First-principles data

formula	space group	case	functional	DOS within ~0.2 eV of E_F [states/eV per atom]	⟨v_F⟩ [10⁵ m/s]	ħω_p (directional average) [eV]	(ρλ)_avg over directions [10⁻¹⁶ Ω m²]
AgYGaSn	Pmmm	on the lattice of MgYGaSn	PBEsol	0.395	7.334	5.587	13.33